DFT-LDA gives a sheet of SiC in P-6m2 (2 layers) a cleavage energy Ecl of 0.44 J m-2.

MACE-MPA-0 (machine-learned potential) predicts that HfSnGe2O8 in C222 has a transverse sound velocity vt of the polycrystalline aggregate of 3.126 km/s and a ΘD (elastic) of 447.9 K.

PET-MAD-S 1.6 (machine-learned potential) predicts that In3NPAs in P3m1 (remark: without LO-TO splitting) has a highest Γ-point phonon frequency of 508 cm-1.

DFT (PBE) predicts that the (001) SC16 gallium arsenide surface (3.5 Å thick film) has an E_surf of 0.25 J m-2. Experiment gives GaAs (zinc-blende, F-43m) a surface energy of 0.86 J/m² ((110) face).